At the B3LYP-D4/C-PCM level, the first intermediate in the aqueous cleavage of the Si-O bond of Si(NH2)3-OSiH3 (a cluster model of silicon oxynitride) by two HF (3 further explicit waters, etchant at 1 mol/L, its parts already together, associative path; at this point: adduct) shows a Si-O distance (bond to the leaving group) of 1.664 Å, a Si-F distance (new bond) of 1.714 Å and an angle between the new bond and the bond to the leaving group of 93 degrees.
At the DD-r²SCAN level, an aluminum–scandium defect pair (Al_Si–Sc_Si) in 4H-silicon carbide (charge-state-specific ground-state geometry) (remark: the pair may not be bound; its two charges lie on unlike sites or axes; not checked against measurements) shows a transition level above valence band (-1/-2) of 1.34 eV, a pressure coefficient of the transition level's height above the valence band (-1/-2) of 7 meV/GPa and a pressure coefficient of the transition level's depth below the conduction band (-1/-2) of -4 meV/GPa.
According to DD-RSH-CAM, the ruthenium interstitial in Zn4SeS3 [P-43m, no. 215] (alloy with ordered site occupancies) (remark: a lower state may be missing; this method missed its lab check) has a highest stable charge of 2 e and a lowest stable charge of 0.00 e.
At the ωB97X-D3(BJ) level, the gas-phase protolysis MoH(NH2)Cp2 + NH3 → Mo(NH2)2Cp2 + H2 shows a Mo-H distance (reacting bond in the first reactant) of 1.66 Å, a Mo-H Mayer bond order (reacting bond in the first reactant) of 0.82, a Hirshfeld charge on the Mo in the first reactant of 0.47 e, a H-N distance (reacting bond in the second reactant) of 1.01 Å and a H-N Mayer bond order (reacting bond in the second reactant) of 1.00.